{"formula": "third transition state (TS3) in the mechanism by which H₃PO₄ breaks the Si–O bond of SiF₃-OSiH₃ (a cluster representing SiO₂) in water", "case": "1 further explicit water, etchant at 1 mol/L, associative path; at this point: H transfer", "xc": "B3LYP-D4/C-PCM", "Si-O distance (bond to the leaving group) [Å]": 1.795, "magnitude of the imaginary frequency [cm-1]": 676}
{"formula": "the aqueous cleavage of the Si-Si bond of SiH(OH)2-SiH3 (a cluster model of silicon) by acid hydrolysis with H3O⁺", "case": "3 further explicit waters, etchant at 1 mol/L, direct path with no adduct", "xc": "LC-ωPBE-D3(BJ)/SMD//B3LYP-D4", "remark": "this method missed its lab check; probably too high, as the hydronium must stay beside the bond", "Gibbs energy barrier at 25 °C (largest rise from the reactants or any minimum reached first) [kJ/mol]": 157.9, "log10 of the Eyring rate per bond in s⁻¹ (25 °C, 1 mol/L of etchant)": -14.9}
{"formula": "Mo₃Si", "sg": "Pm-3n", "case": "vacancy-mediated Ge diffusion, Mo-site substitutional–vacancy pair, vacancy also on the Mo site", "xc": "r²SCAN", "remark": "this method missed its lab check; an upper bound", "activation energy of diffusion at a fixed vacancy concentration [eV]": 1.62}
{"formula": "Σ3 (111) symmetric tilt grain boundary about the [1-10] axis in CsCl-type RuAl, with Sn substituting for Al", "case": "solute coverage of 3.24 nm⁻²", "xc": "r²SCAN", "shortest Sn-Ru distance [Å]": 2.74, "shortest Sn-Al distance [Å]": 3.19, "Bader charge of the Sn solute [e]": 0.58, "expansion normal to the boundary, relative to the clean one [Å]": 0.15}
{"formula": "Si(100)-(2×1) surface with all dimers doubly occupied by F (one per dimer atom)", "case": "one impact of a neutral 25 eV Kr atom, straight down the normal, aimed 1.31 Å off the Si atom sitting 2.5 Å below the top and 0.63 Å off the Si atom sitting 3.9 Å below the top, slab at 0 K, at the point of strongest force on the projectile", "xc": "r²SCAN", "remark": "not checked against measurements; one trajectory, not a mean", "potential energy (relative to the slab at rest and the projectile far away) [eV]": 10.27}
{"formula": "CH₃CCHC(CH₂)O_ads → CH₂CCHC(CH₂)O_ads + H_ads on aluminum-terminated NiAl(100)", "xc": "rev-vdW-DF2", "C-H distance in the transition state (breaking bond) [Å]": 1.49, "magnitude of the transition state's imaginary frequency (rigid slab) [cm-1]": 1034, "net Bader charge on the adsorbate in the transition state [e]": -2.77, "zero-point correction to the forward barrier [eV]": -0.15}
{"formula": "the gas-phase abstraction Pt(CH3)2(cod) + F → Pt(CH2)(CH3)(cod) + HF", "case": "cod: 1,5-cyclooctadiene", "xc": "ωB97X-D3(BJ)", "C-H distance (reacting bond in the first reactant) [Å]": 1.10, "C-H Mayer bond order (reacting bond in the first reactant)": 0.96, "Hirshfeld charge on the Pt in the first reactant [e]": 0.36, "Hirshfeld charge on the C at the reaction site in the first reactant [e]": -0.27}
{"formula": "initially bare ZrN(100), after adsorbing 7.2 Br per nm²", "case": "reaction Br(g) → Br(surface), 0.84 nm² cell", "xc": "r²SCAN+rVV10", "remark": "not checked against measurements", "mean reaction energy (from zero up to this coverage) [eV]": -3.89}
{"formula": "hydroxylated monoclinic ZrO₂ (-111) facet with 4.5 μ-OH groups per nm²", "case": "surface O atom (bonded to Zr, and to Zr of the adsorbate; accepting an H bond from O; 0.3 Å above the adsorbate-free surface's top heavy atom) beside the adsorbed product of the step O-Zr(C5H5)(NMe2)2* + O3 → O-Zr(C5H5)(NMe2)(NMeCH2-OOOH)* (earlier: ZrCp(NMe2)3 binds at O-H and loses NMe2 as HNMe2), adsorption density 0.75 nm⁻²", "xc": "r²SCAN+rVV10", "remark": "the product may have lower forms", "bond length O-Zr [Å]": 2.03, "bond length O-Zr (to the adsorbate) [Å]": 1.93, "hydrogen-bond length from H to its acceptor (accepted from O) [Å]": 2.10}
{"formula": "AlN(10-10) fully covered by OH on the top Al sites and H on the top N sites, one per site", "case": "reaction O-H* + WF6 → O-WF5* + HF (first ligand exchange), 0.93 nm² surface cell", "xc": "HSE06-D3(BJ)//r²SCAN+rVV10", "remark": "not checked against measurements", "reaction energy (from the separated reactants to the separated products) [eV]": -0.69, "reaction energy (from the separated reactants to the adsorbed products, before desorption) [eV]": -1.35, "desorption energy of the gaseous product [eV]": 0.66}
{"formula": "Hf-site C near the a-HfO₂/a-SiO₂ interface", "case": "distance to interface 2 = 0.1 Å, in a-SiO₂, O coordination number 7", "xc": "HSE06", "remark": "one site in one model; a metastable level; includes a wider rearrangement of the stack; not converged with the cell's size; this method missed its lab check", "transition level above valence band of amorphous HfO2 (-2/-3) [eV]": 5.29, "transition level below conduction band of amorphous HfO2 (-2/-3) [eV]": 0.26, "transition level above valence band of amorphous SiO2 (-2/-3) [eV]": 5.76, "transition level below conduction band of amorphous SiO2 (-2/-3) [eV]": 1.71, "transition level above valence band of amorphous HfO2 (-3/-4) [eV]": 4.21, "transition level below conduction band of amorphous HfO2 (-3/-4) [eV]": 1.34}
{"formula": "clean β-Si₃N₄(0001) surface", "case": "band of the C-C stretch of CH3 bonded to C (mixed with the N-C stretch of CH2 bonded to C and N; the 3rd highest in wavenumber of 3 such; one mode per cell) at the reacting site after the step Hf(NEtMe)4 → Hf(NEtMe)3* + NEtMe*, cell area 1.5 nm²", "xc": "rev-vdW-DF2", "remark": "the product may have lower forms", "mean length of the stretching bonds [Å]": 1.531}